Calculated properties

We ran r2SCAN+rVV10 on the etch step (*Si)GeCl3 → *SiCl + GeCl2(g) (GeCl2 leaving; once the site has reacted with 2 HCl) on (2×1) Si0.5Ge0.5(100) with one chlorine atom chemisorbed on each atom of the surface dimers (site: Ge, initial bonds (Å): Cl 2.15, Cl 2.16, Cl 2.16, Si 2.45, bonds broken: 2.16 and 2.45 Å, cell area: 1.22 nm²) (remark: includes the strain of a crowded layer; its k-points omit Γ, so the gap may be too wide; one random arrangement of the alloy) and found that its theoretical gap of the thin slab with its surface states (before the step) is 1.64 eV and its theoretical gap of the thin slab with its surface states (at the transition state) is 1.38 eV.
When an isolated pair of neutral B and Zr atoms (lowest electronic state found, spin-unrestricted) is calculated with scalar-relativistic LDA (remark: unlike r2SCAN's), the net number of unpaired spins (1.8 Å apart) is 1.
We ran r2SCAN ΔSCF on r2SCAN+rVV10 geometries on a surface Ru atom (bonded to 6 Al and 4 Ru, and to Cl of the adsorbate; level with the adsorbate-free surface's top heavy atom; one of 2 alike) beside reacted HfCl4 (split into Cl3Hf (on Al and Ru) and Cl (on Al and Ru)) on bare (110) face of RuAl (coverage 1.00 × 10¹⁴ cm⁻²) (remark: its lab check passed, but had no case like this; other products may be lower) and found that its core-level Ru 3d5/2 binding-energy shift (relative to the substrate's own line) is -0.03 eV, its initial-state part of the Ru 3d5/2 shift (relative to the substrate's own line) is 0.10 eV and its final-state (screening) part of the Ru 3d5/2 shift (relative to the substrate's own line) is -0.13 eV.
When a Zn atom (neighbours O at 1.88, 1.99, 2.03 and 2.08 Å; nearest metal Zn at 2.94 Å; 3.68 Å from the defect) at an O vacancy (charge +2; the missing O was bonded to 4 In; nearest metals In at 2.2 Å, In at 2.5 Å, In at 2.6 Å, In at 2.6 Å and Zn at 2.9 Å) in amorphous oxide of In and Zn in the atomic ratio 1:3 is calculated with r2SCAN (remark: not checked against measurements; a learned potential made the glass; without the cell's charged background, about 0.2 eV higher per unit of positive charge; with the core hole its sign may differ), the initial-state Zn 1s binding-energy shift (relative to its element's mean in the defect-free film) is 0.17 eV and the initial-state Zn 1s binding-energy shift (relative to the same atom without the defect) is 0.48 eV.
We ran HISS on Fe on Ge's site in diamond-cubic Ge (Fd-3m) (net spin 2 μB at charge 0 and 3 μB at charge -1, in a metastable form at charge -1) (remark: the spin is unsure; may be a broken-symmetry spin state; such values missed their lab check) and found that its relaxation energy (charge 0, from the geometry of charge -1) is 0.05 eV, its Huang Rhys factor (charge 0, from the geometry of charge -1) is 4.3, its effective phonon energy (charge 0, along the 0/-1 configuration coordinate) is 11 meV, its relaxation energy (charge -1, from the geometry of charge 0) is 0.06 eV, its Huang Rhys factor (charge -1, from the geometry of charge 0) is 4.9 and its effective phonon energy (charge -1, along the 0/-1 configuration coordinate) is 12 meV.
When Y on Ti's site in anatase TiO2 (I41/amd) (charge +1, spin 1, about D2d symmetry) is calculated with DD-PBE0 on HSE06 geometries (remark: a lower, rearranged state exists), the net spin on all the O atoms is 2.09 electrons, the net spin on all the Ti atoms is -0.09 electrons and the net spin on all the Y atoms is 0.00 electrons.
When a 3-atom Bi cluster on Cu(111) (lowest flat-lying form) is calculated with r2SCAN+rVV10, the shortest Bi-Bi distance within the cluster is 3.12 Å, the shortest distance to a surface Cu atom is 2.63 Å, the net Bader charge on the cluster is 0.37 e, the net Hirshfeld spin moment on the cluster is 0.0 μB and the adhesion energy against the free cluster frozen in this shape (positive if bound) is 5.74 eV.
When the first intermediate in the aqueous cleavage of the Si-N bond of Si(NH2)3-NHCH3 (a cluster model of SiCN) by water (helped by H3PO4) (3 further explicit waters, etchant at 1 mol/L, associative path; at this point: adduct) is calculated with B3LYP-D4/C-PCM, the Si-N distance (bond to the leaving group) is 1.985 Å, the Si-O distance (new bond) is 1.882 Å and the angle between the new bond and the bond to the leaving group is 178 degrees.
We ran r2SCAN+rVV10 on W_6 cluster adsorbed on Ta(110) (prior to any reaction with the substrate) (remark: this method missed its lab check) and found that its energy of the heaped or upright form less the flat-lying form is 1.79 eV.
We ran transition-state theory on r2SCAN+rVV10 on the reaction [C4H9O3P]H* + Ru(EtCp)2 → [C4H9O3P]Ru(EtCp)* + EtCpH (Ru(EtCp)2 = bis(ethylcyclopentadienyl)ruthenium) at a full inhibitor layer of butylphosphonic acid (bound by BuPO3H2 → PC4H10O3* + ½ H2; 5.9 per nm²), less one molecule per cell, on clean molybdenum (110) surface (at a gas pressure of 10 Pa, in a 1.54 nm² simulation cell) (remark: not checked against measurements; from a constrained structure, not a true saddle; the final products' energy is unknown; the reference layer relaxed to a lower form; with estimated vibrations) and found that its log10 of the net rate per site in s⁻¹, ignoring competing reactions (150 °C) is -73.5, its log10 of the net rate per site in s⁻¹, ignoring competing reactions (250 °C) is -59.7 and its log10 of the net rate per site in s⁻¹, ignoring competing reactions (350 °C) is -50.4.
When the (001) surface of orthorhombic Rh2Si (Pnma, No. 62) (outer planes as cut: Si/Rh/Rh/Si at depths of 0.0/0.3/1.3/1.6 Å, axes: 5.5 × 3.9 × 7.4 Å) is calculated with r2SCAN+rVV10//rev-vdW-DF2 (remark: not checked against measurements), the work function is 4.78 eV.
We ran PBE0-D3(BJ)/SMD//B3LYP-D4 on the aqueous cleavage of the Si-C bond of Si(CH3)2(OH)-CH3 (a cluster model of a low-k organosilicate) by HF (3 further explicit waters, etchant at 1 mol/L, dissociative path) (remark: this method missed its lab check) and found that its Gibbs energy barrier at 25 °C (largest rise from the reactants or any minimum reached first) is 152.9 kJ/mol and its log10 of the Eyring rate per bond in s⁻¹ (25 °C, 1 mol/L of etchant) is -14.0.
We ran DD-PBE0 on HSE06 geometries on magnesium incorporated on the silicon sublattice in 4H-SiC (4H polytype, charge +1, spin 3/2, on the quasi-cubic site of Si, about C3v symmetry, nucleus: C with 4 Si at 1.88 to 1.90 Å, 2.93 Å from the atom with the most spin, mean of 3 alike) and found that its isotropic ¹³C hyperfine coupling a is 3.51 MHz, its axial ¹³C hyperfine coupling b (A∥ = a + 2b) is 1.98 MHz and its net spin on the atom (in its Voronoi cell) is 0.053 electrons.
When the Σ59 (7-13)[11-2] symmetric tilt CSL boundary in Au (fcc) is calculated with r2SCAN (remark: not checked against measurements), the work of cleaving the perfect crystal on the boundary's planes is 2.19 J/m².
We ran transition-state theory on optB88-vdW//r2SCAN+rVV10 on the reaction C6H13S* + H2O → HexSH + OH* at a full inhibitor layer of hexanethiol (bound by HexSH → C6H13S* + ½ H2; 5.7 per nm²) on bare Ru(0001) (1.57 nm² cell, gas at 10 Pa) (remark: r2SCAN+rVV10 missed its lab check on layers' densities and losses) and found that its Arrhenius activation energy of desorption of the gaseous product (250 °C) is 1.87 eV and its log10 of the rate constant of desorption of the gaseous product in s⁻¹ (250 °C) is 1.3.
When the gas-phase reaction TaCl4(NHiPr) → TaCl4(NH2) + propene is calculated with transition-state theory on r2SCAN-D4//PBE0-D3(BJ) (remark: not checked against measurements), the log10 of the high-pressure rate constant in s⁻¹ (200 °C) is -11.4, the log10 of the high-pressure rate constant in s⁻¹ (300 °C) is -6.9 and the log10 of the high-pressure rate constant in s⁻¹ (400 °C) is -3.7.
When isolated Cu atom on a suspended pristine 1T-HfSe2 monolayer (adsorbed state, 48-atom supercell of the sheet) is calculated with HSE06+rVV10 on r2SCAN+rVV10 geometries (remark: the spin state depends on the k-mesh), the highest filled level relative to the vacuum (on the atom's side) is -5.08 eV and the lowest empty level relative to the vacuum (on the atom's side) is -4.77 eV.
We ran ωB97M-V/SMD//B3LYP-D4 on the hydrolytic scission of the Si–N linkage of Si(NH2)3-NHSiH3, a molecular model of silicon nitride, facilitated by 1,2-diaminoethane in aqueous medium (3 additional explicit water molecules, 1 M etchant, associative mechanism) (remark: this method missed its lab check; in ωB97M-V/SMD it lies below a neighboring minimum, so is no barrier from that side) and found that its Gibbs energy of the fifth transition state relative to the separated reactants (H transfer, 25 °C) is 42.0 kJ/mol.
We ran HSE06 on the (-131) twin boundary in m-HfO2 (remark: not checked against measurements) and found that its work of separation is 2.39 J/m².
When a gallium vacancy defect in zinc-blende GaP (F-43m, No. 216) (charge -2, spin 1/2, about C3v symmetry, nucleus: Ga with 4 P at 2.36 to 2.37 Å, 5.93 Å from the atom with the most spin, mean of 3 alike) is calculated with HSE06 (remark: the isotropic part lacks core polarization), the principal ⁶⁹Ga hyperfine value (smallest in size) is 5.41 MHz, the principal ⁶⁹Ga hyperfine value (middle in size) is 5.84 MHz and the principal ⁶⁹Ga hyperfine value (largest in size) is 12.8 MHz.
We ran r2SCAN on r2SCAN+rVV10 geometries on a free-standing (001) film of 6 cation layers cut from monoclinic (P21/c) ZrO2 (with 1 HF taken up on each face per 27 Å² cell) (remark: not checked against measurements; sensitive to the arrangement of H) and found that its magnitude of the difference between its faces' vacuum levels is 0.00 eV.
We ran r2SCAN on a Ga atom (bonded to 4 O and 1 H; to 5 O without the defect; 1.82 Å from the defect) at an O vacancy holding two H (charge +2; as one H on metal and a hydroxyl; the missing O was bonded to 3 Ga; nearest metals Ga at 1.8 Å, Ga at 1.9 Å, Ga at 2.4 Å, Ga at 3.1 Å and Ga at 3.5 Å) in non-crystalline Ga2O3 (remark: such values missed their lab check; a learned potential made the glass) and found that its quadrupole coupling C_Q of ⁷¹Ga is 32.5 MHz and its field-gradient asymmetry η is 0.86.
We ran CCSD(T)//ωB97X-D3(BJ) on the electron-impact fragmentation of GeH3(NH2) gas into the positive ion GeH3⁺ and the negative ion NH2⁻ (remark: not checked against measurements) and found that its thermochemical threshold energy at 0 K is 10.81 eV.
When orthorhombic Ba7Al4Ge9 (Fmm2, No. 42) (relaxed using the r2SCAN functional, c the shortest axis and b the longest) is calculated with LAK + Boltzmann transport with a constant mean free path (remark: not checked against measurements), the transverse orbital magnetoresistance Δρ/ρ (averaged over three axes, with field times mean free path at 100 T nm) is 3.8 %, the transverse orbital magnetoresistance Δρ/ρ (averaged over three axes, with field times mean free path at 1000 T nm) is 100 %, the longitudinal orbital magnetoresistance Δρ/ρ (averaged over three axes, with field times mean free path at 100 T nm) is 1.4 % and the longitudinal orbital magnetoresistance Δρ/ρ (averaged over three axes, with field times mean free path at 1000 T nm) is 22 %.